crystal	symmetry	system	theory	remark	result	expt.
wurtzite InP (11-20) surface	P6₃mc, #186	t_film = 8.3 Å	r²SCAN	-	surface energy 0.64 J/m2	InP (F-43m): surface energy = 0.86 J/m² ((110) face, fracture surface energy)
Ta2MoWO11	R3m	-	DFT-LDA	-	mean atomic volume 14.8 Å³ per atom	-
Ni5Ag2	C2/m	-	GGA-PBE	-	mean atomic volume 12.9 Å³ per atom	-
Au₃Bi (100) surface	Pmmn, #59	t_film = 11.6 Å	GGA-PBE	-	mean NN distance 2.906 Å; extent of the slab's atomic coordinates along the surface normal 9.284 Å	-
RuAl	R-3m	Ga substituting for Al, under -1.5% of biaxial strain in the (111) plane, 1 in 16	GGA-PBE	-	electronic density of states near the Fermi level (within about 0.4 eV) 0.712 states/eV per atom	-
Bi₃SbTe₆	P1, #1	neutral missing bismuth atom (site 3 of 3), relative to the pure elements, supercell of 30 atoms	PET-OMat-S (machine-learned potential)	doubtful: it includes the strain energy of another functional's geometry	defect formation enthalpy ΔH_f 1.78 eV	-
CoFeNi (11-20) surface	P3m1, #156	t_film = 6.1 Å	GGA-PBEsol	-	mean NN distance 2.366 Å; extent of the slab's atomic coordinates along the surface normal 4.931 Å; minimum interatomic distance 2.310 Å	-
Al8C3SiGe2	Cm	-	PET-MAD-S 1.6 (machine-learned potential)	-	mean atomic volume 16.0 Å³ per atom	-
AlGa₂Li₃S₃Se₃	Cm, #8	neutral missing lithium atom (site 2 of 2), relative to the pure elements, supercell of 36 atoms	r2SCAN+rVV10	-	defect formation enthalpy ΔH_f 2.81 eV	-
ordered HfSn₀.₅Ge₀.₅O₄	Immm, #71	-	r²SCAN	-	effective mass of electrons 0.34 mₑ	-
Al2Cu	Cmcm	(010) surface, 11.7 Å film	GGA-PBEsol	-	work function Φ 4.51 eV	-
ordered In₀.₅Ga₀.₅P₀.₅Sb₀.₅	P3m1, #156	-	MACE-MPA-0 (machine-learned potential)	-	formation enthalpy -0.22 eV/atom	-